Calculated properties

| Compound | Symmetry | Functional | Remark | Heat of formation [eV atom⁻¹] |
|---|---|---|---|---|
| Pb3GeSi2N8 | Pm | DFT (LDA) | doubtful: it includes the strain energy of another functional's geometry | 0.03 |
| In2AsSb | P3m1 | DFT-PBE | - | -0.16 |
| SmYCo10 | Pmmm | DFT-PBE | - | -0.09 |
| Mo2BC | I-4m2 | optB86b-vdW | doubtful: it includes the strain energy of another functional's geometry | 0.07 |